Simulation summary

Formula  Symmetry  System  Method  Remark  max. atomic spin moment ms [μ_B]
MnBa₂B₂O₆  C2/m  -  r2SCAN  not the ground state  4.412
MnSr₂TeO₆ (100) surface  I4/m  8.4 Å thick layer  r2SCAN+rVV10  not the ground state  3.308
IGZO (InGaZnO₄)  R3m  Ir dopant on a Ga site, on 1 of 4 sublattice sites  optB88-vdW  doubtful: differences from other cells or methods may come from unequal k-meshes, smearings or other settings  1.367
cubic spinel germanium nitride  -  W dopant on a Ge site (6-fold site), on 1 of 24 sublattice sites  r2SCAN  doubtful  1.020